First-principles data

We ran r²SCAN+rVV10 on a surface Rh atom (bonded to 9 Rh, and to I and Ti of the adsorbate; 0.1 Å above the adsorbate-free surface's top heavy atom; one of 3 alike) beside reacted TiI4 (split into I3Ti (on Rh) and I (on Rh)) on Rh(111) (clean surface) (coverage 1.01 per nm²) (remark: other products may be lower) and found that its minimum bond distance r_min(Rh–Rh) is 2.64 Å, its max. Rh-Rh bond distance is 2.75 Å, its interatomic distance of the Rh-I bond (substrate to adsorbate) is 2.70 Å and its interatomic distance of the Rh-Ti bond (substrate to adsorbate) is 3.03 Å.